With rev-vdW-DF2, we obtain for an ordered monolayer of the phosphonic acid C6H7O3P (R-PO(OH)2 → RPO3* + H2, R = phenyl) on pristine NiAl(110) (remark: this kind of calculation missed its lab check; at one density or more, the molecules pull a cation off the surface, and may etch it) a grafting density σ with the lower energy per molecule (tested at 3.46 and 4.33) of 3.46 molecules/nm².